Calculated properties

formula  system  functional  remark  EB of occupied level 18 (numbered from the HOMO, degenerate levels grouped) [eV]  EB of occupied level 19 (numbered from the HOMO, degenerate levels grouped) [eV]  EB of occupied level 20 (numbered from the HOMO, degenerate levels grouped) [eV]  EB of occupied level 21 (numbered from the HOMO, degenerate levels grouped) [eV]  EB of occupied level 22 (numbered from the HOMO, degenerate levels grouped) [eV]  EB of occupied level 23 (numbered from the HOMO, degenerate levels grouped) [eV]
gaseous GeCl3(dmae)  name: trichloro(2-dimethylaminoethoxy)germane  G0W0@ωB97X-D3(BJ)//ωB97X-D3(BJ)  not checked against measurements  20.3  22.2  23.9  24.2  24.4  24.7